* TaZr5Si4 (P4/m): r²SCAN lattice vibrational free energy at 50 K 43 meV per atom, lattice vibrational free energy at 100 K 41 meV per atom, lattice vibrational free energy at 200 K 28 meV per atom, lattice vibrational free energy at 298 K 6 meV per atom, lattice vibrational free energy at 600 K -104 meV per atom, lattice vibrational free energy at 1000 K -307 meV per atom